First-principles data

* ATO-type AlAsO4 with Mg and a proton: PBE-D3 binding of NH3 114 kJ/mol, binding of PH3 50.1 kJ/mol, density 2.62 g/cm³, largest sphere that passes 4.1 Å
* ATS-type GaPO4 with Ge and a proton: r2SCAN-D4 binding of NH3 111 kJ/mol, binding of H2O 66.4 kJ/mol, binding of PH3 41.6 kJ/mol
* Si-substituted CHA-type AlPO4 in the H-form: the DFT code (rVV10) binding of NH3 140 kJ/mol, binding of H2O 93.0 kJ/mol, binding of PH3 64.0 kJ/mol, largest sphere that passes 3.4 Å